At the DFT-HSE06 level, Ge substituting for In in RbInAs (space group C2/m) (1 in 12) (remark: doubtful: it includes the strain energy of another functional's geometry) shows a substitutional energy of 1.22 eV.

At the DFT-PBEsol level, cobalt on the platinum site (CoPt) in cubic PtBa2LiO6 (space group Fm-3m) (site fraction 1/4) (remark: doubtful) shows a substitutional energy of -0.02 eV.

At the DFT-HSE06 level, Cl substituting for S (site 1 of 4) in YInGeS4 (space group P21) (1 in 16) shows a calculated largest eigenvalue gap in the neighborhood of the Fermi level of 1.097 eV, a calculated gap between the highest occupied and lowest unoccupied levels of 1.097 eV, a net spin magnetization integrated over the cell of 1 μB and a largest local spin magnetic moment μ_spin of 0.230 μB.

At the CAM-B3LYP level, Mg3V2O8 (space group Cmce) shows a calculated largest eigenvalue gap in the neighborhood of the Fermi level of 8.347 eV and a calculated gap between the highest occupied and lowest unoccupied levels of 8.347 eV. In the lab, it shows an optical gap of 3.85 eV (fundamental absorption boundary, optical absorption).